hexagonal Al3Mo2Zr3B (space group P6_3/mcm)
functional: DFT-PBEsol
full-QHA α_V/3 at 300 K (PBEsol): 7.0 ×10⁻⁶ K⁻¹
fraction of the positive thermal expansion canceled by negative-Grüneisen modes at 300 K (PBEsol): 1 %

TiVNiBe3 (space group R3m)
functional: DFT-PBE
max. atomic moment: 1.35 μB
magnetic polarization J: 0.44 T
magnitude of the spin polarization at the Fermi level: 2 %
energy advantage of parallel spin alignment over the best alternative arrangement: 23 meV per magnetic atom